Calculated properties

Task: estimate the PBEsol result for CoNiPt2Zr4 (Pm).
Answer: longitudinal speed of sound in a polycrystal 4.613 km/s, transverse speed of sound in a polycrystal 2.018 km/s and elastic Debye temperature 261.8 K

Task: estimate the rev-vdW-DF2 result for the Pt_Ir defect (next to 12 Ir) in Ir7Ru (Fm-3m) (1 in 28).
Answer: density of states within about 0.4 eV of the Fermi level 0.974 states/eV per atom

Task: estimate the SevenNet-0 (machine-learned potential) result for a neutral W vacancy (site 1 of 2) in VW3Cr2B4 (C2) (30-atom cell, from the pure elements).
Answer: defect formation energy 2.22 eV

Q: What does vdW-DF3-opt2 give for a (101)-oriented Al2CuSc3 surface (P4/mmm) (9.2 Å film) (remark: doubtful: it includes the strain energy of another functional's geometry)?
A: The surface energy is 1.69 J/m2.

Q: What does PET-OMat-S (machine-learned potential) give for the Ga_Sn defect (site 2 of 3) in Si13Sn3 (Pm) (1 in 6)?
A: The substitution energy is -0.30 eV.

Q: What does HSE06 give for Sc4Te5Se (C2)?
A: The volume is 29.3 Å³/atom.

Q: What does HISS give for the (010) surface of Ca6O5F (C2/m) (10.1 Å film) (remark: doubtful: it includes the strain energy of another functional's geometry)?
A: The surface energy is 1.03 J/m2.

Q: What does r2SCAN give for the (110) surface of Sr3CaZn2 (P4mm) (5.4 Å film)?
A: The density of states within about 0.2 eV of the Fermi level is 1.074 states/eV per atom.